Computed values

- I4/mcm Co2B(110) on Pnma BiF3(010): r²SCAN+rVV10 with HSE06 band edges (remark: this method failed a lab check: a barrier's change between two metals on one substrate) hole barrier 4.25 eV
- Al₂O₃ with a Hf₃Si metal gate: r²SCAN with HSE06 band edges (remark: a learned potential made the glass; doubtful) hole barrier 4.68 eV
- InTi on amorphous HfSiO4: r²SCAN with HSE06 band edges (remark: a learned potential made the glass; doubtful) hole barrier 4.65 eV
- W3Lu on amorphous ZrO2: r²SCAN with HSE06 band edges (remark: a learned potential made the glass; doubtful) hole barrier 4.32 eV
- SiO₂ with an In₃V metal gate: r²SCAN with HSE06 band edges (remark: a learned potential made the glass; doubtful) hole barrier 5.13 eV
- Hf3Lu on amorphous ZrO2: r²SCAN with HSE06 band edges (remark: a learned potential made the glass; doubtful) hole barrier 4.26 eV
- Bi₂Se₃(0001) with a Ru₅Si₃(110) overlayer: r²SCAN+rVV10 with HSE06 band edges (remark: this method failed a lab check: a barrier's change between two metals on one substrate) hole barrier 0.682 eV
- AlCo on amorphous HfO2: r²SCAN with HSE06 band edges (remark: a learned potential made the glass; doubtful) hole barrier 4.12 eV
- Hf3V on amorphous HfO2: r²SCAN with HSE06 band edges (remark: a learned potential made the glass; doubtful) hole barrier 4.34 eV
- HfO₂ with an Al₃Pd metal gate: r²SCAN with HSE06 band edges (remark: a learned potential made the glass; doubtful) hole barrier 4.40 eV
- CaIr on amorphous Al2O3: r²SCAN with HSE06 band edges (remark: a learned potential made the glass; doubtful) hole barrier 5.03 eV
- AuIr on amorphous ZrO2: r²SCAN with HSE06 band edges (remark: a learned potential made the glass; doubtful) hole barrier 3.18 eV
- Al3Zn on amorphous HfO2: r²SCAN with HSE06 band edges (remark: a learned potential made the glass; doubtful) hole barrier 4.37 eV
- HfO₂ with a Ta₃Pt metal gate: r²SCAN with HSE06 band edges (remark: a learned potential made the glass; doubtful) hole barrier 4.09 eV
- PbSe(100) with a Cu₂GeTe₃(010) overlayer: r²SCAN+rVV10 with HSE06 band edges (remark: this method failed a lab check: a barrier's change between two metals on one substrate) hole barrier 0.342 eV
- ZrO₂ with an AuPt metal gate: r²SCAN with HSE06 band edges (remark: a learned potential made the glass; doubtful) hole barrier 2.93 eV
- ZrO₂ with a Ta₃Sc metal gate: r²SCAN with HSE06 band edges (remark: a learned potential made the glass; doubtful) hole barrier 4.16 eV
- HfSi on amorphous HfO2: r²SCAN with HSE06 band edges (remark: a learned potential made the glass; doubtful) hole barrier 4.29 eV
- SiO₂ with a Pt₃Ir metal gate: r²SCAN with HSE06 band edges (remark: a learned potential made the glass; doubtful) hole barrier 4.09 eV
- monolayer PbI2 on Ag(110): r²SCAN+rVV10 with HSE06 band edges (remark: this method failed a lab check: a barrier's change between two contacts, against spectra) hole barrier 2.81 eV
- Ti on amorphous HfSiO4: r²SCAN with HSE06 band edges (remark: a learned potential made the glass; doubtful) hole barrier 4.86 eV
- 4H-SiC with a Hf₀.₆Ba₀.₄O₁.₆ overlayer: r²SCAN with hybrid band edges (remark: a learned potential made the glass) hole barrier 2.05 eV
- 4H-SiC with a Hf₀.₅Sc₀.₅O₁.₂₇N₀.₃₂ overlayer: r²SCAN with hybrid band edges (remark: a learned potential made the glass) hole barrier 1.36 eV
- HfO₂ with a Ni₃Hf metal gate: r²SCAN with HSE06 band edges (remark: a learned potential made the glass; doubtful) hole barrier 3.94 eV